| compound | symmetry | method | result |
|---|---|---|---|
| CdB$_5$O$_7$F$_3$ | Cmc2$_1$ | DFT-r2SCAN | energy above the convex hull 0.0 meV/atom; crystal binding energy relative to isolated atoms 6.01 eV/atom; density ρ 3.46 g cm⁻³ |
| V9O17 | P-1 | r2SCAN+U shifted to the HSE06 gap | calculated optical absorption onset relative to E$_g$ 0.19 eV; energy at which direct absorption first reaches 10 per micrometre 1.28 eV; direct optical absorption coefficient α at λ = 589 nm 26 per μm; ideal solar cell efficiency for a 0.5 μm thick absorber with direct absorption only 24.6 % |
| LaPtSnSi | P21/m | DFT-r2SCAN | unscreened Drude ħω_p 4.20 eV; smallest principal Drude plasma energy ħω_p 3.15 eV; lowest plasmon energy 14.96 eV; total solar absorptance of an opaque surface 48 %; luminous transmittance T$_{lum}$ for a 10 nm thin film 25 %; bandwidth of hyperbolic dispersion 0.00 eV |
| Rb(NH3)2F | C2/c | r2SCAN + SOC | hole-band spin splitting 0.00 meV; valence-band spin-splitting strength α$_v$ 0.00 eV Å; spin splitting Δ$_{CB}$ 0.00 meV; conduction-band spin-splitting constant α 0.00 eV Å |
| Na$_2$Bi$_4$O$_7$ | C2/c | DFT-r2SCAN | calculated bandgap 3.1 eV |
| YMn3B2 | P6/mmm | DFT-r2SCAN | average partial charge on yttrium by Bader partitioning 1.58 e; average partial charge on manganese by Bader partitioning 0.21 e; average partial charge on boron by Bader partitioning -1.10 e |
| C$_9$H$_{10}$ClNO$_5$S | P-1 | r2SCAN + SOC | hole-band spin splitting 0.00 meV; valence-band spin-splitting strength α$_v$ 0.00 eV Å; spin splitting Δ$_{CB}$ 0.00 meV; conduction-band spin-splitting constant α 0.00 eV Å |
| K2AtCl | R-3m | r2SCAN+rVV10 | atomic volume 38 Å³/atom |